{"compound": "the transition state of the gas-phase ligand exchange Pt(MeCp)(CH3)3 + BCl3 → Pt(MeCp)(CH3)2Cl + BCl2CH3", "system": "singlet path", "method": "ωB97X-D3(BJ)", "B-C distance (forming bond) [Å]": 1.60, "Mayer bond order of the forming B-C bond": 1.10}
{"compound": "amorphous Ru₅₀Ta₅₀ with one Ru atom replaced by W", "system": "site-averaged", "method": "r2SCAN meta-GGA", "remark": "a learned potential made the glass", "Bader charge of W [e]": 0.00, "W Bader volume [Å³]": 16.4, "μ(W) [μB]": 0.0, "distance from W to its nearest neighbor [Å]": 2.50}
{"compound": "gas-phase dissociative electron attachment e⁻ + SnCl4(NMe3) → SnCl3(NMe3) + Cl⁻", "method": "r2SCAN-D4//ωB97X-D3(BJ)", "remark": "not checked against measurements", "reaction threshold energy from thermochemistry at 0 K [eV]": -0.31}
{"compound": "missing oxygen atom in amorphous In-Ga-Zn oxide with In, Ga and Zn in the atomic ratio 3:1:2", "system": "168-atom supercell, sample 2", "method": "HSE06 (relaxed in HSE06)", "remark": "a learned potential made the glass; not checked against measurements; the RPA puts such levels lower in energy", "E_CBM − ε(+2/0), each charge state in its own ground-state site [eV]": -0.33}
{"compound": "TiSi2", "space_group": "Fddd", "system": "interstitial Ge", "method": "optB86b-vdW on r2SCAN geometries", "remark": "not checked against measurements; it pushes an atom of Si off its site", "dissolution energy of Ge, referenced to bulk Ge [eV]": 2.56}
{"compound": "amorphous AlN", "system": "reaction Al-N + H2 → Al-H + H-N of one molecule with one Al-N bond, at one 2.04 Å bond picked for a low transition state, with the attacked Al bonded to 4 N, and the leaving N to 4 Al at angles of 87°, 114° and 116° to the bond", "method": "rev-vdW-DF2 on r2SCAN+rVV10 geometries", "remark": "the same calculation in r2SCAN+rVV10 missed its lab check on reaction energies; a learned potential made the glass; the search is unsure in glasses with a metal", "energy change on reaction, starting from the free gas and the gas-free glass (negative when favoured) [eV]": 0.37}
{"compound": "NiSi", "space_group": "Pnma", "system": "jump of one host Ni atom into a neighboring Ni vacancy, 2.64 Å jump with fractional vector -0.5, 0, 0.12", "method": "LAK + a wind-force scattering model", "remark": "the same calculation in r2SCAN missed its lab check; its sign is often wrong in transition metals", "wind effective charge–resistivity product K for current along the hop direction (negative if the atom is pushed with the electrons) [uOhm cm]": -188}
{"compound": "reaction IrH(PF3)4(g) + 10 Al(CH3)2Cl(g) + 13 H2(g) → IrAl(s) + 5 Al(CH3)Cl2(g) + 4 AlF3(g) + 15 CH4(g) + 4 PH3(g)", "method": "r2SCAN+rVV10//rev-vdW-DF2", "remark": "this method missed its lab check, putting depositions too far uphill", "reaction energy (electronic) [eV]": -18.55, "Gibbs free energy of reaction at 200 °C and 1 bar partial pressure of each gas [eV]": -19.32, "Gibbs free energy of reaction at 300 °C and 1 bar partial pressure of each gas [eV]": -19.72, "Gibbs free energy of reaction at 400 °C and 1 bar partial pressure of each gas [eV]": -20.05}
{"compound": "diamond-cubic Ge", "space_group": "Fd-3m", "system": "vacancy of Ge, at the measured lattice, charge -3, spin 1/2, about C1 symmetry, nucleus: Ge with 3 Ge at 2.49 to 2.53 Å, with the most spin", "method": "HSE06 hybrid DFT", "remark": "probably depends on the cell's size; sensitive to the k-mesh; the isotropic part lacks core polarization", "⁷³Ge isotropic HF parameter a [MHz]": -183, "b(⁷³Ge) (hyperfine tensor with A∥ = a + 2b) [MHz]": -7.50}
{"compound": "amorphous phase of In-Ga-Zn-O with 3:1:1 cation stoichiometry", "system": "In atom (bonded to 5 O; 2.80 Å from the defect) at interstitial H (charge -1; as H on metal; nearest metals In at 2.0 Å, In at 2.0 Å, In at 2.8 Å, In at 2.9 Å and In at 3.0 Å)", "method": "HSE06 on r2SCAN geometries", "remark": "such values missed their lab check, which had only other elements; a learned potential made the glass; usually not the lowest form at this charge; includes a lasting rearrangement of the glass", "¹¹⁵In nuclear quadrupole coupling constant (C_Q) [MHz]": 248}
{"compound": "aqueous equilibrium [PbCl2(H2O)] + Cl⁻ ⇌ [PbCl3(H2O)]⁻", "method": "PBE0-D3(BJ)/SMD//B3LYP-D4 with 12 explicit outer waters", "remark": "the same calculation in ωB97M-V/SMD missed its lab check; the method's mean absolute error on like measurements is 2.2 log units", "common logarithm of the equilibrium binding constant at 25 °C": -1.2}
{"compound": "quartz (silica)", "space_group": "P3₂21, trigonal", "system": "vacancy-aluminum pair (VO–AlSi), charge 0, spin 1/2, about C1 symmetry, nucleus: Si with 3 O at 1.60 to 1.61 Å, with the most spin", "method": "HSE06 hybrid DFT", "remark": "this charge is never the stable one; the isotropic part lacks core polarization", "²⁹Si isotropic hyperfine coupling constant [MHz]": -712, "axial component b of the ²⁹Si hyperfine tensor (A∥ = a + 2b) [MHz]": -45.1}